Simulation summary

Task: estimate the DFT (r2SCAN) result for orthorhombic Pb7In16HfO40 (Fmm2, no. 42).
Answer: density ρ 7.15 g/cm3, decomposition energy ΔEd (compound minus competing phases) 48 meV per atom and atomisation energy per atom 4.36 eV atom⁻¹